Computed values

N2O on (CH3)3CN-precovered Mo(110) (2.9 (CH3)3CN/nm²), 1.75 nm² surface supercell | rev-vdW-DF2 (remark: an adsorbed state may be short-lived; it may split as it lands) | shortest bond from adsorbate N to surface Mo: 2.09 Å | N-N bond length within the adsorbate: 1.45 Å | N-O bond length within the adsorbate: 1.26 Å